Relaxed structures from a DFT study of S on As's site next to interstitial H in InGaAs2 (P-4m2)

They can include metastable forms and reference structures, such as a clean host or a free molecule. Learned potentials proposed many of the starting structures, and made any amorphous part.

A periodic cell (As127Ga64HIn64S), relaxed in DD-r2SCAN (8% exact exchange):
257
Lattice="-16.5781 0 11.8196 16.5781 0 11.8196 0 16.5781 -11.8196" pbc="T T T"
As -0.03 14.506 -10.231
Ga 2.028 14.506 -8.867
In -0.001 8.288 -5.911
In -4.146 12.434 -5.908
In -0.003 12.429 -5.913
As -0.001 6.216 -4.318
As -4.142 10.364 -4.31
As 0.001 10.36 -4.315
As 4.145 10.358 -4.315
As -8.283 14.506 -4.307
As -4.141 14.506 -4.312
As 0.011 14.506 -4.324
As 4.156 14.506 -4.322
As 8.289 14.506 -4.307
Ga -2.068 10.356 -2.957
Ga 2.078 10.355 -2.959
Ga -10.36 14.506 -2.951
Ga -2.057 14.506 -2.969
Ga 2.087 14.506 -2.965
Ga 6.227 14.506 -2.951
Ga -6.199 10.373 -2.93
Ga 6.212 10.35 -2.943
Ga -6.211 14.506 -2.947
Ga 10.344 14.506 -2.947
As -2.069 8.287 -1.595
As 2.073 8.286 -1.594
As -2.043 12.439 -1.604
As 2.091 12.431 -1.605
As 6.219 12.43 -1.593
As -6.191 12.458 -1.555
As -6.191 16.554 -1.555
As -2.043 16.573 -1.604
In -0.001 4.143 -0.002
In 4.139 4.146 -0.005
In -4.143 4.156 0.001
In -4.14 8.311 -0.003
In 0.003 8.285 0
In 4.141 8.284 0.007
In 8.29 8.292 -0.001
In -8.298 12.404 -0.006
In 0.029 12.424 -0.011
In 4.154 12.431 0.002
In 8.291 12.432 -0.002
In -4.086 12.466 0.011
In -4.086 16.546 0.011
As -8.423 14.506 1.513
S -3.958 14.506 1.533
As -4.145 2.079 1.593
As -0.005 2.072 1.593
As 4.135 2.076 1.587
As -8.288 6.211 1.595
As -4.145 6.234 1.593
As 0 6.214 1.594
As 4.144 6.213 1.599
As 8.29 6.223 1.595
As -8.301 10.349 1.601
As -12.443 10.358 1.587
As -4.137 10.391 1.596
As 0.007 10.36 1.591
As 4.149 10.36 1.597
As 8.291 10.363 1.595
As 12.433 10.354 1.593
As -12.504 14.506 1.585
As 0.056 14.506 1.566
As 4.161 14.506 1.593
As 8.292 14.506 1.592
As 12.424 14.506 1.591
Ga -6.222 10.334 2.945
Ga -10.436 14.506 2.934
Ga -2.017 14.506 2.883
Ga -6.216 2.069 2.955
Ga -2.076 2.074 2.954
Ga 2.067 2.07 2.953
Ga 6.196 2.075 2.962
Ga -10.358 6.212 2.959
Ga -6.218 6.207 2.957
Ga -2.073 6.219 2.954
Ga 2.072 6.213 2.956
Ga 6.22 6.221 2.959
Ga 10.361 6.226 2.957
Ga -10.382 10.358 2.962
Ga -2.063 10.363 2.953
Ga 2.078 10.359 2.955
Ga 6.221 10.362 2.959
Ga 10.362 10.364 2.955
Ga 14.502 10.36 2.954
Ga 2.101 14.506 2.958
Ga 6.228 14.506 2.958
Ga 10.358 14.506 2.954
Ga 14.487 14.506 2.954
Ga -7.039 14.506 3.503
As -2.078 0.001 4.315
As 2.064 0 4.315
As -6.216 4.137 4.318
As -2.074 4.146 4.316
As 2.071 4.141 4.316
As 6.218 4.151 4.317
As -10.36 8.283 4.317
As -6.217 8.274 4.315
As -2.072 8.292 4.313
As 2.073 8.287 4.314
As 6.223 8.294 4.323
As 10.362 8.297 4.318
As -14.514 12.434 4.315
As -10.376 12.423 4.309
As -6.197 12.351 4.33
As 2.079 12.433 4.314
As 6.221 12.434 4.32
As 10.361 12.435 4.317
As 14.5 12.433 4.315
As -2.079 12.455 4.279
As -2.079 16.556 4.279
As 10.361 16.576 4.317
H -8.275 14.506 4.521
In -8.285 0 5.916
In -4.146 0 5.911
In -0.003 0.004 5.906
In 4.142 0.005 5.906
In 8.289 0.015 5.909
In -12.433 4.146 5.907
In -8.282 4.134 5.922
In -4.145 4.144 5.913
In -0.001 4.145 5.908
In 4.145 4.146 5.909
In 8.288 4.142 5.916
In -12.433 8.288 5.909
In -8.29 8.292 5.916
In -4.145 8.291 5.908
In 0 8.29 5.907
In 4.145 8.287 5.907
In 8.296 8.3 5.922
In 12.434 8.29 5.913
In -12.436 12.428 5.906
In -8.289 12.418 5.909
In -4.132 12.443 5.906
In -0.007 12.445 5.889
In 4.148 12.433 5.912
In 8.293 12.434 5.916
In -4.132 16.569 5.906
In -0.007 16.566 5.889
As -12.436 2.075 7.5
As -8.277 2.061 7.524
As -4.142 2.07 7.509
As 0.001 2.073 7.504
As 4.145 2.076 7.504
As 8.275 2.084 7.523
As 12.433 2.069 7.499
As -12.434 6.216 7.504
As -8.288 6.213 7.505
As -4.145 6.218 7.504
As -0.001 6.218 7.502
As 4.144 6.217 7.504
As 8.29 6.221 7.505
As 12.433 6.216 7.504
As -8.303 10.35 7.523
As -4.145 10.365 7.499
As -0.009 10.371 7.489
As 4.142 10.359 7.5
As 8.301 10.372 7.524
As -4.155 14.506 7.507
As -0.006 14.506 7.497
As 4.145 14.506 7.505
Ga -10.366 2.074 8.863
Ga -6.199 2.061 8.889
Ga -2.068 2.077 8.863
Ga 2.078 2.079 8.861
Ga 6.212 2.083 8.876
Ga 10.356 2.076 8.862
Ga 14.501 2.073 8.86
Ga -14.507 6.215 8.862
Ga -10.362 6.216 8.865
Ga -6.216 6.215 8.866
Ga -2.072 6.219 8.862
Ga 2.071 6.219 8.862
Ga 6.216 6.218 8.865
Ga 10.362 6.219 8.866
Ga 14.506 6.214 8.862
Ga -6.222 10.358 8.862
Ga -2.077 10.361 8.86
Ga 2.064 10.365 8.854
Ga 6.212 10.36 8.863
Ga -2.078 14.506 8.86
Ga 2.068 14.506 8.859
As -10.368 0.006 10.221
As 2.091 0.003 10.214
As 6.218 0.003 10.227
As 10.364 0.005 10.226
As -14.511 4.141 10.218
As -10.363 4.145 10.224
As -6.216 4.142 10.232
As -2.069 4.146 10.224
As 2.073 4.148 10.225
As 10.365 4.148 10.226
As 14.506 4.144 10.223
As 6.211 4.152 10.234
As -10.367 8.281 10.234
As -6.213 8.286 10.226
As -2.072 8.29 10.223
As 2.067 8.293 10.218
As 6.215 8.288 10.224
As 10.362 8.292 10.232
As -6.214 12.429 10.226
As -2.076 12.433 10.22
As 2.065 12.433 10.218
As 6.21 12.428 10.221
In -12.444 0 11.817
In -8.298 0.03 11.814
In 0.029 0.01 11.808
In 4.154 0.003 11.822
In 8.291 0.002 11.818
In 12.433 0.005 11.819
In 16.573 0.001 11.815
In -4.14 4.123 11.817
In 0.003 4.149 11.819
In 4.141 4.15 11.826
In 8.29 4.142 11.818
In -8.294 4.15 11.821
In -4.143 8.277 11.82
In -0.001 8.291 11.817
In 4.139 8.287 11.814
In 8.284 8.283 11.821
In -4.145 12.429 11.819
In -0.005 12.433 11.816
In 4.134 12.434 11.817
As -4.137 2.042 13.415
As -8.301 2.085 13.42
As 0.007 2.074 13.411
As 4.149 2.074 13.416
As 8.291 2.071 13.415
As -4.145 6.2 13.413
As 0 6.219 13.414
As 4.144 6.22 13.419
As -0.005 10.362 13.412
Ga -6.222 2.1 14.764
Ga -2.063 2.071 14.773
Ga 2.078 2.074 14.775
Ga 6.221 2.071 14.778
Ga -2.073 6.215 14.773
Ga 2.072 6.221 14.776
Ga 2.067 10.364 14.772
As -10.376 0.01 16.129
As 2.079 0 16.134
As 6.221 -0.001 16.14
As -6.197 0.082 16.15
As -2.072 4.142 16.133
As 2.072 4.147 16.134
As 6.223 4.14 16.142
As -6.217 4.16 16.134
As -2.074 8.288 16.135
As 2.072 8.292 16.135
In 4.148 0 17.732
In -4.145 4.142 17.728
In 0 4.143 17.727
As -0.01 2.063 19.308
Ga 2.064 2.068 20.673
As -2.076 0.001 22.04
As 2.065 0.001 22.037

A periodic cell (As127Ga64HIn64S, charge +2), relaxed in r2SCAN:
257
Lattice="-16.6122 0 11.8448 16.6122 0 11.8448 0 16.6122 -11.8448" pbc="T T T"
As -0.009 14.538 -10.246
Ga -2.082 14.537 -8.881
Ga 2.059 14.543 -8.88
In -4.156 12.465 -5.926
In -0.008 12.463 -5.921
In 4.128 12.457 -5.913
As 0.011 6.219 -4.338
As -4.15 10.383 -4.33
As 0.005 10.383 -4.33
As 4.15 10.383 -4.318
As -8.307 14.533 -4.322
As -4.157 14.532 -4.316
As 0.011 14.547 -4.338
As 4.156 14.54 -4.328
As 8.301 14.563 -4.305
Ga -2.071 10.383 -2.978
Ga 2.072 10.383 -2.957
Ga -10.376 14.543 -2.957
Ga -6.239 14.549 -2.961
Ga 2.078 14.539 -2.965
Ga -2.06 14.559 -2.984
Ga 6.215 10.383 -2.941
Ga 6.218 14.539 -2.949
As -2.031 8.289 -1.636
As 2.09 8.303 -1.605
As -6.227 12.439 -1.593
As -2.031 12.476 -1.636
As 2.09 12.463 -1.605
As 6.232 12.463 -1.593
As 10.383 16.61 -1.599
In -4.108 8.199 -0.076
In -4.108 12.567 -0.076
In 0.001 4.146 -0.003
In 4.149 4.156 0.001
In 0.024 8.291 -0.003
In 4.158 8.303 0.006
In 8.306 8.302 0.007
In -12.483 12.479 0.001
In -8.315 12.518 -0.031
In 0.024 12.475 -0.003
In 4.158 12.463 0.005
In 8.306 12.463 0.008
In 12.46 12.459 0.006
In 4.149 16.609 0.001
In 12.459 16.605 -0.002
As -3.769 10.383 1.36
As -4.152 2.068 1.6
As -0.002 2.074 1.598
As 4.151 2.082 1.6
As -8.333 6.235 1.61
As -4.151 6.214 1.609
As 0.006 6.223 1.599
As 4.154 6.229 1.602
As 8.305 6.223 1.6
As -12.493 10.383 1.576
S -8.395 10.383 1.623
As 0.09 10.383 1.58
As 4.187 10.383 1.596
As 8.319 10.383 1.599
As 12.463 10.383 1.601
As -12.477 14.546 1.598
As -8.333 14.53 1.61
As 0.006 14.542 1.599
As 4.154 14.537 1.602
As 8.305 14.542 1.6
As 12.457 14.535 1.6
As -4.151 14.552 1.61
H -5.016 10.382 2.277
Ga -6.246 6.19 2.929
Ga -6.246 14.575 2.929
Ga -2.076 2.071 2.961
Ga 2.075 2.081 2.96
Ga 6.225 2.081 2.958
Ga -2.059 6.219 2.965
Ga 2.083 6.228 2.967
Ga 6.23 6.228 2.962
Ga 10.381 6.228 2.96
Ga -10.521 10.383 3.028
Ga -1.905 10.383 3.006
Ga 2.136 10.383 2.971
Ga 6.251 10.383 2.964
Ga 10.389 10.383 2.962
Ga 14.532 10.383 2.966
Ga -2.059 14.547 2.965
Ga 2.083 14.537 2.967
Ga 6.23 14.537 2.962
Ga 10.381 14.538 2.96
Ga -10.421 14.55 2.966
Ga -6.696 10.383 3.274
As -2.082 -0.001 4.327
As 2.075 0.006 4.321
As -6.232 4.15 4.325
As -2.073 4.149 4.325
As 2.079 4.154 4.328
As 6.229 4.153 4.326
As -10.387 8.298 4.328
As -6.273 8.259 4.347
As -2.065 8.301 4.326
As 2.083 8.305 4.327
As 6.232 8.305 4.323
As 10.383 8.305 4.321
As -14.544 12.463 4.322
As -10.387 12.467 4.328
As -6.273 12.506 4.347
As -2.065 12.464 4.325
As 2.083 12.46 4.327
As 6.232 12.46 4.323
As 10.383 12.461 4.321
As 14.533 12.46 4.324
In -8.308 0.001 5.921
In -4.159 0 5.925
In 0 0.011 5.915
In 4.144 0.006 5.923
In 8.3 0.01 5.919
In -8.312 4.143 5.919
In -4.148 4.151 5.92
In 0.004 4.151 5.924
In 4.156 4.156 5.927
In 8.304 4.152 5.921
In 12.453 4.153 5.925
In -12.484 8.309 5.932
In -4.134 8.338 5.93
In 0.015 8.302 5.935
In 4.16 8.302 5.924
In 8.308 8.302 5.915
In 12.457 8.3 5.918
In 16.605 8.302 5.923
In -4.134 12.427 5.93
In 0.015 12.463 5.935
In 4.16 12.463 5.924
In 8.308 12.463 5.915
In 4.156 16.609 5.927
In -8.355 8.288 5.986
In -8.355 12.477 5.986
As -12.462 2.074 7.522
As -8.309 2.073 7.522
As -4.156 2.078 7.52
As -0.003 2.078 7.522
As 4.15 2.079 7.522
As 8.304 2.08 7.522
As 12.456 2.075 7.52
As -12.456 6.225 7.517
As -8.311 6.202 7.54
As -4.16 6.239 7.503
As 0.004 6.226 7.524
As 4.159 6.234 7.531
As 8.305 6.232 7.523
As 12.455 6.233 7.529
As -8.314 10.383 7.544
As -4.157 10.383 7.545
As 0.005 10.383 7.524
As 4.154 10.383 7.519
As 8.308 10.383 7.514
As -4.16 14.527 7.503
As 0.003 14.539 7.524
As 4.159 14.531 7.531
Ga -14.539 2.078 8.883
Ga -10.387 2.081 8.88
Ga -6.231 2.084 8.88
Ga -2.079 2.084 8.882
Ga 2.073 2.075 8.883
Ga 6.225 2.072 8.88
Ga 10.381 2.069 8.88
Ga -14.534 6.226 8.88
Ga -10.394 6.226 8.896
Ga -6.223 6.233 8.888
Ga -2.077 6.237 8.877
Ga 2.079 6.225 8.887
Ga 6.236 6.222 8.888
Ga 10.374 6.216 8.884
Ga 14.552 6.206 8.861
Ga -6.235 10.383 8.908
Ga -2.061 10.383 8.897
Ga 2.081 10.383 8.887
Ga 6.232 10.383 8.865
Ga 10.386 10.383 8.858
Ga -6.223 14.532 8.888
Ga -2.077 14.528 8.877
Ga 2.079 14.541 8.887
As -10.391 0.003 10.246
As -6.23 0.004 10.249
As -2.075 0.006 10.244
As 2.077 -0.001 10.245
As 10.383 4.149 10.249
As 14.537 4.147 10.244
As -14.535 4.154 10.245
As -6.229 4.155 10.245
As -2.082 4.161 10.24
As 2.071 4.15 10.247
As 6.222 4.15 10.247
As -2.08 8.305 10.247
As 2.067 8.305 10.244
As -2.08 12.46 10.247
As 2.067 12.46 10.244
As -2.082 16.604 10.24
As 6.226 0.003 10.251
As -10.386 4.15 10.251
As -10.381 8.303 10.252
As -6.23 8.303 10.253
As 6.212 8.326 10.254
As 10.386 8.326 10.252
As 6.212 12.439 10.254
As -6.23 12.462 10.253
In -12.468 0.013 11.843
In -8.313 0.006 11.832
In -4.15 0.02 11.841
In 0.001 0.007 11.842
In 8.306 0.002 11.843
In 16.605 -0.001 11.841
In 4.144 4.14 11.843
In 8.299 4.147 11.832
In 12.462 4.133 11.841
In -8.307 4.151 11.843
In -4.153 4.16 11.843
In -0.007 4.154 11.841
In 8.297 8.247 11.814
In -0.006 8.303 11.849
In 4.129 8.286 11.846
In -0.006 12.463 11.849
In -4.152 8.307 11.851
As -8.308 2.069 13.444
As -4.152 2.085 13.445
As -0.002 2.079 13.443
As 4.151 2.071 13.445
As 8.304 2.084 13.444
As -4.156 6.23 13.445
As -0.009 6.227 13.444
As 4.135 6.219 13.443
As -0.007 10.383 13.442
Ga -6.23 2.082 14.8
Ga -2.076 2.082 14.806
Ga 2.075 2.072 14.805
Ga 6.225 2.072 14.803
Ga 10.382 2.071 14.8
Ga -2.082 6.228 14.808
Ga 2.059 6.222 14.809
Ga 6.192 6.215 14.811
Ga 2.05 10.383 14.82
As -10.389 0.005 16.171
As -6.232 0.003 16.17
As -2.073 0.004 16.169
As 2.079 -0.001 16.173
As 6.229 0 16.171
As 10.38 0 16.17
As 2.075 4.147 16.165
As 6.223 4.148 16.17
As -6.232 4.153 16.17
As -2.082 4.154 16.172
As -2.079 8.305 16.169
As 2.068 8.302 16.167
In -4.148 0.001 17.764
In 0.004 0.002 17.769
In 0 4.142 17.76
In 4.144 4.147 17.768
As -0.002 2.075 19.367
Ga -2.078 2.069 20.726
As 2.071 0.003 22.091

A periodic cell (As127Ga64HIn64S), relaxed in r2SCAN:
257
Lattice="-16.6122 0 11.8448 16.6122 0 11.8448 0 16.6122 -11.8448" pbc="T T T"
As -0.031 14.536 -10.252
Ga 2.031 14.536 -8.886
In -0.001 8.306 -5.924
In -4.154 12.459 -5.921
In -0.003 12.455 -5.926
As -0.001 6.229 -4.326
As -4.15 10.385 -4.319
As 0.001 10.382 -4.323
As 4.154 10.379 -4.324
As -8.3 14.536 -4.315
As -4.15 14.536 -4.32
As 0.011 14.536 -4.333
As 4.164 14.536 -4.33
As 8.306 14.536 -4.315
Ga -2.072 10.377 -2.963
Ga 2.082 10.376 -2.965
Ga -10.382 14.536 -2.957
Ga -6.224 14.536 -2.953
Ga -2.061 14.536 -2.976
Ga 2.091 14.536 -2.971
Ga 6.24 14.536 -2.958
Ga 10.365 14.536 -2.953
Ga -6.212 10.394 -2.936
Ga 6.225 10.372 -2.95
As -2.073 8.304 -1.6
As 2.078 8.303 -1.599
As -6.204 12.484 -1.559
As -2.047 12.465 -1.608
As 2.096 12.456 -1.61
As 6.231 12.456 -1.597
As -6.204 16.588 -1.559
As -2.047 16.606 -1.608
In -4.152 4.165 0.001
In -0.001 4.151 -0.002
In 4.147 4.155 -0.006
In -4.148 8.328 -0.003
In 0.003 8.302 0
In 4.15 8.301 0.007
In 8.307 8.309 -0.001
In -8.315 12.429 -0.006
In 0.03 12.449 -0.011
In -4.094 12.492 0.012
In 4.163 12.456 0.002
In 8.308 12.458 -0.002
In -4.094 16.579 0.012
As -8.442 14.536 1.517
S -3.968 14.536 1.541
As -4.154 2.084 1.597
As -0.005 2.076 1.597
As 4.144 2.08 1.591
As -8.306 6.224 1.599
As -4.153 6.247 1.598
As 0 6.227 1.599
As 4.153 6.226 1.603
As 8.307 6.235 1.599
As -12.469 10.379 1.591
As -8.318 10.37 1.605
As -4.146 10.413 1.6
As 0.007 10.381 1.596
As 4.157 10.381 1.601
As 8.308 10.384 1.6
As 12.458 10.375 1.597
As -12.532 14.536 1.589
As 0.057 14.536 1.57
As 4.17 14.536 1.598
As 8.309 14.536 1.596
As 12.449 14.536 1.595
Ga -10.46 14.536 2.938
Ga -2.021 14.536 2.888
Ga -6.229 2.073 2.962
Ga -2.08 2.078 2.96
Ga 2.071 2.074 2.959
Ga 6.208 2.079 2.968
Ga -10.38 6.225 2.966
Ga -6.23 6.22 2.963
Ga -2.077 6.232 2.96
Ga 2.076 6.225 2.963
Ga 6.233 6.234 2.966
Ga 10.382 6.239 2.963
Ga -10.404 10.38 2.968
Ga -6.234 10.355 2.951
Ga -2.067 10.384 2.959
Ga 2.083 10.381 2.961
Ga 6.234 10.383 2.965
Ga 10.383 10.386 2.962
Ga 14.532 10.381 2.961
Ga 2.106 14.536 2.965
Ga 6.24 14.536 2.964
Ga 10.379 14.536 2.961
Ga 14.517 14.536 2.961
Ga -7.055 14.536 3.511
As -2.082 0.001 4.323
As 2.068 0 4.323
As -6.229 4.145 4.327
As 2.076 4.15 4.324
As -2.078 4.154 4.324
As 6.231 4.159 4.325
As -10.382 8.3 4.325
As -6.23 8.29 4.323
As -2.076 8.309 4.322
As 2.077 8.304 4.322
As 6.236 8.311 4.331
As 10.384 8.314 4.327
As -10.398 12.449 4.317
As -6.208 12.377 4.337
As -14.544 12.459 4.323
As -2.084 12.481 4.287
As 2.083 12.459 4.323
As 6.234 12.46 4.328
As 10.382 12.461 4.325
As 14.53 12.458 4.323
As -2.084 16.59 4.287
As 10.382 16.61 4.325
H -8.289 14.536 4.534
In -8.302 0 5.929
In -4.154 0 5.924
In -0.003 0.004 5.919
In 4.151 0.005 5.919
In 8.307 0.015 5.92
In -8.299 4.142 5.935
In 8.305 4.15 5.929
In -12.459 4.155 5.92
In -4.153 4.152 5.925
In -0.001 4.154 5.921
In 4.154 4.154 5.922
In -12.458 8.305 5.922
In -8.307 8.309 5.929
In -4.154 8.308 5.921
In 0 8.307 5.92
In 4.153 8.304 5.92
In 8.313 8.317 5.935
In 12.459 8.307 5.925
In -8.305 12.444 5.92
In -12.461 12.454 5.919
In -4.141 12.468 5.919
In -0.007 12.471 5.901
In 4.157 12.459 5.925
In 8.31 12.459 5.929
In -4.141 16.603 5.919
In -0.007 16.6 5.901
As -12.462 2.079 7.517
As -8.294 2.065 7.541
As -4.151 2.074 7.526
As 0.001 2.077 7.521
As 4.154 2.08 7.521
As 8.292 2.087 7.54
As 12.459 2.073 7.516
As -12.46 6.229 7.521
As -8.305 6.226 7.522
As -4.153 6.23 7.521
As -0.001 6.231 7.518
As 4.152 6.23 7.521
As 8.307 6.233 7.522
As 12.459 6.229 7.521
As -8.32 10.372 7.54
As -4.154 10.386 7.515
As -0.01 10.392 7.505
As 4.15 10.38 7.517
As 8.319 10.394 7.541
As -4.164 14.536 7.524
As -0.006 14.536 7.514
As 4.154 14.536 7.523
Ga -10.388 2.078 8.882
Ga -6.212 2.065 8.909
Ga -2.073 2.082 8.882
Ga 2.082 2.083 8.88
Ga 6.225 2.088 8.895
Ga 10.377 2.08 8.881
Ga 14.531 2.077 8.879
Ga -14.537 6.227 8.881
Ga -10.383 6.229 8.884
Ga -6.229 6.227 8.885
Ga -2.077 6.232 8.881
Ga 2.075 6.232 8.881
Ga 6.229 6.23 8.884
Ga 10.383 6.232 8.885
Ga 14.536 6.227 8.881
Ga -6.235 10.379 8.881
Ga -2.081 10.382 8.879
Ga 2.068 10.386 8.872
Ga 6.225 10.381 8.882
Ga -2.083 14.536 8.879
Ga 2.072 14.536 8.878
As -10.39 0.006 10.242
As 2.096 0.003 10.235
As 6.231 0.003 10.247
As 10.386 0.005 10.247
As -14.541 4.149 10.239
As -10.385 4.154 10.245
As -2.073 4.155 10.245
As 2.078 4.156 10.246
As 10.386 4.156 10.247
As 14.535 4.152 10.244
As -6.226 8.303 10.247
As -2.077 8.307 10.244
As 2.071 8.31 10.239
As 6.227 8.305 10.245
As -6.227 12.455 10.247
As -2.08 12.459 10.241
As 2.069 12.458 10.238
As 6.222 12.454 10.242
As -6.229 4.15 10.253
As 6.224 4.161 10.255
As -10.388 8.298 10.255
As 10.383 8.309 10.253
In -12.47 0 11.842
In -8.315 0.03 11.839
In 0.03 0.01 11.834
In 4.163 0.003 11.847
In 8.308 0.002 11.843
In 12.459 0.005 11.845
In 16.607 0.001 11.841
In -4.148 4.131 11.842
In -8.311 4.158 11.847
In 0.003 4.158 11.844
In 8.307 4.15 11.843
In -4.152 8.294 11.846
In -0.001 8.308 11.843
In 4.147 8.304 11.839
In 8.301 8.301 11.847
In -4.153 12.454 11.845
In -0.006 12.458 11.841
In 4.142 12.459 11.842
In 4.15 4.159 11.852
As -4.146 2.046 13.445
As 0.007 2.078 13.441
As 4.157 2.078 13.446
As 8.308 2.075 13.445
As -4.153 6.212 13.442
As 0 6.232 13.444
As 4.153 6.233 13.448
As -0.005 10.383 13.442
As -8.318 2.089 13.45
Ga -6.234 2.104 14.796
Ga -2.067 2.075 14.804
Ga 2.083 2.078 14.806
Ga 6.234 2.076 14.81
Ga -2.077 6.228 14.805
Ga 2.076 6.234 14.807
Ga 2.071 10.385 14.804
As -10.398 0.01 16.162
As 2.083 0.001 16.167
As 6.234 -0.001 16.173
As -6.208 0.082 16.182
As 6.236 4.148 16.176
As -6.23 4.169 16.168
As -2.076 4.15 16.166
As 2.077 4.155 16.167
As -2.078 8.305 16.169
As 2.076 8.309 16.169
In 4.157 0 17.77
In -4.154 4.151 17.766
In 0 4.152 17.765
As -0.01 2.067 19.35
Ga 2.068 2.073 20.717
As -2.08 0.001 22.086
As 2.069 0.001 22.083
